We ran HSE06 hybrid DFT on orthorhombic lanthanum scandium oxide (LaScO₃) (Imma, no. 74) (remark: without LO-TO splitting) and found that its highest optical phonon frequency at Γ is 699 cm-1.